DFT-r2SCAN run on π-erbium orthoborate finished: ΔH_f = -3.4 eV atom⁻¹